Calculated properties

Formula	Symmetry	System	Functional	Remark	Result
wet-etch step hydrolysing the Ge-H bond of GeH(SiH3)2-H (SiGe cluster model) with acid H3O⁺ in water	-	explicit solvation by 3 extra waters, 1 molar etchant, direct channel, not via an adduct	PBE0-D3(BJ)/SMD//B3LYP-D4	this method missed its lab check	Gibbs energy of the reactant complex relative to the separated reactants (25 °C) 32.4 kJ/mol; Gibbs energy of the transition state relative to the separated reactants (Ge-O forms, Ge-H breaks and 2 H transfers, 25 °C) 145.6 kJ/mol; Gibbs energy of the product complex relative to the separated reactants (25 °C) 39.7 kJ/mol
2H-AlN	-	Sr-for-Al substitution, charge +1, spin 1, about Cs symmetry, nucleus: Al with 4 N at 1.85 to 1.94 Å, 1.94 Å from the atom with the most spin, mean of 2 alike	HSE	-	quadrupole coupling eQVzz/h of ²⁷Al 9.40 MHz; field-gradient asymmetry η 0.56; net spin on the atom (in its Voronoi cell) -0.001 electrons; net s spin on the atom (in its PAW sphere) -0.002 electrons; net p spin on the atom (in its PAW sphere) -0.005 electrons; net d spin on the atom (in its PAW sphere) 0.003 electrons
orthorhombic NiSi	Pnma, #62	Bi diffusion via vacancies, substitutional on the Si site, paired with a Si vacancy, b < a < c setting	PBEsol on r²SCAN geometries	not checked against measurements	solute-vacancy binding energy (positive if they attract) 0.69 eV
Ga-Zn-O in the amorphous phase (Ga:Zn at. ratio 1:2)	-	O atom (bonded to 1 Ga and 2 Zn at 1.80 to 1.94 Å), quenched sample no. 7, free of defects	r²SCAN with semicore states	such values missed their lab check; a learned potential made the glass	quadrupole coupling C_Q of ¹⁷O -3.61 MHz
bare amorphous Al2O3	-	one impact of a neutral 15 eV Ar atom, incident along the normal, on a line that passes 0.79 Å from O 0.6 Å below the top and 0.88 Å from Al 1.2 Å below the top, slab at 0 K, at the moment of the greatest force on the projectile	PBEsol on r²SCAN geometries	not checked against measurements; one trajectory, not a mean; a learned potential made the glass	potential energy (relative to the slab at rest and the projectile far away) 8.68 eV
reaction Ti(CH3)2Cp2(g) + 17 AlH(CH3)2(g) → Al3Ti(s) + 2 AlCp(g) + 12 Al(CH3)3(g) + 17/2 H2(g)	-	-	optB88-vdW//rev-vdW-DF2	this method missed its lab check, putting depositions too far uphill	electronic reaction energy -5.23 eV; reaction free energy with each gas at 1 bar (200 °C) -6.32 eV; reaction free energy with each gas at 1 bar (300 °C) -6.60 eV; reaction free energy with each gas at 1 bar (400 °C) -6.87 eV
the reaction Al(C2H5)3Br* → Al(C2H5)3* + Br* on Al-terminated D023-ZrAl3(110)	-	-	RPBE//rev-vdW-DF2	-	activation barrier from the adsorbed reactant 0.40 eV
a-InGaZnO (In:Ga:Zn = 1:3:6)	-	O atom (bonded to 1 In, 1 Ga and 1 Zn; 1.51 Å from the defect) at interstitial H (charge +1; as a hydroxyl; nearest metals Ga at 2.4 Å, Ga at 2.5 Å, Zn at 2.6 Å, Zn at 2.7 Å and Ga at 2.9 Å)	HSE06 on r²SCAN geometries	such values missed their lab check; a learned potential made the glass	quadrupole coupling C_Q of ¹⁷O 3.98 MHz